First-principles data

BaCa3Ag4Se2Te2F4 (I4mm) / DFT-r2SCAN / Ba2Ag2SeTeF2–Ca2Ag2SeTeF2 mixing energy (P4mm endmembers as reference): 11.76 meV per atom